Calculations on the Σ9 (5 5 11)/(1 1 13)[1-10] asymmetric tilt grain boundary in fcc Al with r2SCAN (remark: may depend on the cell's size) yield a shortest Al-Al distance of 2.64 Å.